Simulation summary

| crystal | case | theory | remark | log₁₀ of the first-order rate constant for reaction from the adsorbed state, in s⁻¹, at 800 °C | log₁₀ of the first-order rate constant for reaction from the adsorbed state, in s⁻¹, at 1000 °C |
|---|---|---|---|---|---|
| clean silicon (111) surface with a 2×2 array of adatoms | reaction PCl3(g) → PCl2* + Cl* (dissociative adsorption; PCl2 goes to the Si adatom and Cl to the Si rest atom) at an adatom and the nearest rest atom (bare Si and bare Si), 1.54 nm² surface cell | transition-state theory on r2SCAN+rVV10 | this method missed its lab check on barriers | 10.6 | 10.8 |